DFT results

CuAsO4 (space group C2/m, No. 12) by r²SCAN+rVV10 -> hole DOS effective mass 3.3 mₑ, N_v at room temperature 1.5e+20 cm⁻³, energy separation between the two highest valence bands 1.01 eV